Computed values

Q: What does DFT-r2SCAN give for a substitutional Bi impurity at the Fe site in orthorhombic Li2FeBr4 (Cmmm) (substitution level 1/4)?
A: The unit-cell parameter a is 7.808 Å, the lattice constant b is 11.16 Å, the c is 3.866 Å, the average distance from the dopant site to its 6 nearest neighbors is 2.857 Å and the atomic volume change ΔΩ/Ω0 is 3.507 %.

Task: estimate the DFT-r2SCAN result for Ge on a lattice site in face-centered cubic Ag (substitution level 1/27).
Answer: unit-cell parameter a 4.106 Å, average distance from the dopant site to its 12 nearest neighbors 2.905 Å and atomic volume change ΔΩ/Ω0 0.203 %

Task: estimate the DFT-r2SCAN result for trigonal Hf3Zr3IrSb2 (P31m).
Answer: unit-cell parameter a 7.820 Å and c 3.655 Å

Task: estimate the DFT-PBEsol result for orthorhombic NiCN2 (Cmcm).
Answer: unit-cell parameter a 3.059 Å, lattice constant b 5.258 Å and c 9.177 Å

Task: estimate the DFT-HSE06 result for a substitutional N impurity at the O site in rhombohedral KRhO2 (R-3m) (x_N = 12.5%).
Answer: unit-cell parameter a 3.177 Å, c 17.28 Å, average distance from the dopant site to its 3 nearest neighbors 1.975 Å and atomic volume change ΔΩ/Ω0 0.488 %

Q: What does DFT-r2SCAN give for a substitutional Ag impurity at the Ir site in tetragonal Ir4Cu (I4/m) (x_Ag = 3.12%)?
A: The unit-cell parameter a is 6.015 Å, the c is 3.818 Å, the average distance from the dopant site to its 12 nearest neighbors is 2.730 Å and the atomic volume change ΔΩ/Ω0 is 0.429 %.

Task: estimate the DFT-PBEsol result for B2 MnPd.
Answer: unit-cell parameter a 3.050 Å
In the lab, it shows a = 3.16 Å (β, CsCl type, approximate).

Task: estimate the DFT-r2SCAN result for orthorhombic CsIO3 (Pmn21).
Answer: unit-cell parameter a 6.631 Å, lattice constant b 4.666 Å, c 6.616 Å, crystal density 4.994 g/cm^3, mean NN distance 2.095 Å and mean bond length at the Cs site for 12-fold coordination 3.340 Å
When CsIO3 (cubic, Pm-3m) is measured, the density is 4.85 g/cm³.

Task: estimate the DFT-PBEsol result for a substitutional Cd impurity at the Zn site (site 1 of 2) in tetragonal CrZn6 (I4/mmm) (substitution level 1/24).
Answer: unit-cell parameter a 5.271 Å, c 7.484 Å, average distance from the dopant site to its 10 nearest neighbors 2.705 Å and atomic volume change ΔΩ/Ω0 1.773 %

Task: estimate the DFT-r2SCAN result for a substitutional O impurity at the N site in rhombohedral ordered Sr2NBr0.5I0.5 (R-3m) (substitution level 1/8).
Answer: unit-cell parameter a 3.966 Å, c 45.03 Å, average distance from the dopant site to its 6 nearest neighbors 2.678 Å and atomic volume change ΔΩ/Ω0 -0.898 %

Q: What does DFT-r2SCAN give for a substitutional Hf impurity at the Ta site in triclinic TaW5Mo3 (P-1) (substitution level 1/4)?
A: The unit-cell parameter a is 5.273 Å, the lattice constant b is 7.116 Å, the c is 8.247 Å, the average distance from the dopant site to its 8 nearest neighbors is 2.797 Å and the atomic volume change ΔΩ/Ω0 is 0.383 %.

Q: What does DFT-r2SCAN give for a substitutional Sn impurity at the Al site in orthorhombic Au8Ag3Al2 (Cmmm) (substitution level 1/4)?
A: The unit-cell parameter a is 7.740 Å, the lattice constant b is 15.56 Å, the c is 4.107 Å, the average distance from the dopant site to its 8 nearest neighbors is 2.753 Å and the atomic volume change ΔΩ/Ω0 is 3.460 %.

Q: What does DFT-PBEsol give for a substitutional S impurity at the N site in tetragonal UNCl (P4/nmm) (substitution level 1/8)?
A: The unit-cell parameter a is 3.907 Å, the c is 6.862 Å, the average distance from the dopant site to its 4 nearest neighbors is 2.502 Å and the atomic volume change ΔΩ/Ω0 is 3.282 %.

Task: estimate the DFT-HSE06 result for Se substituting for S (site 1 of 3) in Li5GaS4 (P21/m) (1 in 16).
Answer: unit-cell parameter a 6.262 Å, lattice constant b 7.828 Å, c 6.880 Å, average distance from the dopant site to its 7 nearest neighbors 2.588 Å and atomic volume change ΔΩ/Ω0 0.885 %

Q: What does DFT-r2SCAN give for triclinic Ru3Ir2Cu2Al3 (P-1)?
A: The unit-cell parameter a is 2.966 Å, the lattice constant b is 6.629 Å and the c is 6.644 Å.

Q: What does DFT-r2SCAN give for monoclinic Ga6AlN2P5 (Cm)?
A: The unit-cell parameter a is 12.10 Å, the lattice constant b is 3.685 Å and the c is 10.92 Å.